Calculated properties

* Li$_4$Mn$_3$ZnO$_8$ [C2/m]: PBE+U net magnetization 0.7 μ_B/atom
* iron(III) bromide (FeBr$_3$) [R$\bar{3}$], (0001) in-plane biaxial strain of +1.2%: rVV10 net magnetization 0.0 μ_B/atom
* WMoN2 [Pmm2], -1.5% uniaxial strain along [100]: r2SCAN d$_{max}$ from Mo to its first coordination shell 2.241 angstrom, average Poisson strain 0.357 %
* AgBr [F-43m], +1% biaxial strain in the (001) plane: r2SCAN electron band mass 0.24 m0 [experiment: unstrained AgBr (Fm-3m): electron mass 0.287 m_e]